HfSe6SnZr [#149], biaxially strained by -1.5% in the (0001) plane, cell otherwise fixed by B1WC → theoretical direct band gap 0.976 eV
Cs3RbNa4Se2Te2 [I4mm] by LDA → volume per atom 33.4 Å³/atom
AlGaMgSSeTe2 [#1], biaxially strained by +1.5% in the (010) plane, cell otherwise fixed by r²SCAN → theoretical E_gap 2.19 eV
Cu3Au-type CdPt3, cell parameters taken from Pt3In by AM05 (remark: doubtful) → density of states within about 0.2 eV of the Fermi energy 0.985 states/eV per atom, average electron speed at the Fermi level 3.967 10⁵ m/s